Calculated properties

Compound & Symmetry & Method & Remark & Result \\
\hline
Mg8GaTe6Se3 & P1 & HSEsol & - & computed band gap with spin-orbit coupling 0.94 eV; density 3.86 g/cm³; energy above competing phases 79 meV/atom \\
MoO$_{48}$Te$_{12}$W$_3$ & P-1, no. 2 & r²SCANh & - & computed band gap with spin-orbit coupling 3.29 eV; density 6.55 g/cm³; energy above competing phases 17 meV/atom \\
In$_{32}$S$_{31}$Se$_{15}$Tl$_2$ & Pm, no. 6 & HSE06 & - & computed band gap with spin-orbit coupling 1.10 eV; density 4.14 g/cm³; energy above competing phases 57 meV/atom \\
Ga7SiCN7 & R3m & HSE06 & - & computed band gap with spin-orbit coupling 2.22 eV \\
Cu6SnSi2S9 & Cc & HSE06 & - & computed band gap with spin-orbit coupling 1.50 eV \\
AsIn$_{15}$IrO$_{64}$V$_{15}$ & P1, no. 1 & HSE06 & - & computed band gap with spin-orbit coupling 1.51 eV \\
N$_{24}$P$_7$SbZn$_{16}$ & Pm, no. 6 & r²SCANh & - & computed band gap with spin-orbit coupling 3.41 eV; density 5.57 g/cm³; energy above competing phases 24 meV/atom \\
O$_{18}$Sr$_5$TlZn$_{12}$ & Pm, no. 6 & HSEsol & - & computed band gap with spin-orbit coupling 2.28 eV; density 6.56 g/cm³; energy above competing phases 68 meV/atom \\
Ba18Y11Mo6SbO54 & P-1 & HSE06 & - & computed band gap with spin-orbit coupling 1.04 eV \\
In$_{15}$IrLa$_{16}$O$_{48}$ & P-1, no. 2 & r²SCANh & - & computed band gap with spin-orbit coupling 2.53 eV; density 7.34 g/cm³; energy above competing phases 4 meV/atom \\
Ag$_8$Be$_5$Ge$_4$Li$_2$S$_{20}$Si & C2, no. 5 & HSE06 & - & computed band gap with spin-orbit coupling 3.00 eV; density 4.01 g/cm³; energy above competing phases 2 meV/atom \\
K$_{3}$Sr$_{16}$Sm$_{5}$SbAsS$_{22}$ & P1, No. 1 & HSE06 & 4f levels left out & computed band gap with spin-orbit coupling 1.81 eV \\